the Si–Si bond-breaking reaction in H2O solution between the NH2O⁻ anion and an edge SiF2-Si unit of the H-saturated Si10 cage representing a silicon (100) facet (associative pathway, 3 additional explicit waters, etchant concentration 1 mol/L) was studied in ωB97M-V/SMD//B3LYP-D4 (remark: this method missed its lab check), where its electronic energy of the first intermediate (adduct) relative to the separated reactants equals -124.6 kJ mol⁻¹, its electronic energy of TS2 (Si–O bond formation) relative to separated reactants equals -95.5 kJ mol⁻¹, its electronic energy of the adduct intermediate IM2 with respect to the separated reactants equals -103.6 kJ mol⁻¹, its electronic energy ΔE of the third TS (transfer of H) measured from the isolated reactants equals -101.9 kJ mol⁻¹, its relative electronic energy of intermediate 3 (adduct, separated reactants as zero) equals -130.3 kJ mol⁻¹ and its electronic energy of the fourth intermediate relative to the separated reactants (with the bond broken and a new group on the center) equals -140.7 kJ/mol.